{"formula": "Zn₂OSe(110) surface", "sg": "I-42d", "case": "slab thickness = 7.2 Å", "xc": "PBEsol+D3(BJ)", "conduction band minimum below the vacuum level [eV]": 4.37}
{"formula": "In₂CuAsTe₂(100) surface", "sg": "I-4m2", "case": "slab thickness = 4.4 Å", "xc": "GAM", "conduction band minimum below the vacuum level [eV]": 3.84}
{"formula": "magnesium boron nitride (Mg₃BN₃)", "sg": "P4/mmm", "case": "(110)-oriented surface, slab thickness = 10.9 Å", "xc": "DFT (r2SCAN)", "conduction band minimum below the vacuum level [eV]": 2.94}
{"formula": "cesium selenide (Cs₂Se)", "sg": "Fdd2", "case": "(010)-oriented surface, slab thickness = 4.8 Å", "xc": "hybrid DFT (HSE06)", "conduction band minimum below the vacuum level [eV]": 0.88}
{"formula": "BeMgSe₂(010) surface", "sg": "Cm", "case": "slab thickness = 5.8 Å", "xc": "DFT (r2SCAN)", "conduction band minimum below the vacuum level [eV]": 3.25}
{"formula": "ZnCaO₂(001) surface", "sg": "Pnma", "case": "slab thickness = 10.7 Å", "xc": "TM", "conduction band minimum below the vacuum level [eV]": 4.07}
{"formula": "Bi2Se2Te", "sg": "R3m", "case": "sheet, 1 layer", "xc": "r²SCAN+rVV10", "remark": "doubtful", "conduction band minimum below the vacuum level [eV]": 4.46}
{"formula": "PtSnSSe₃", "sg": "Cm", "case": "two-dimensional structure, thickness of 2 layers", "xc": "rev-vdW-DF2", "remark": "doubtful", "conduction band minimum below the vacuum level [eV]": 5.25}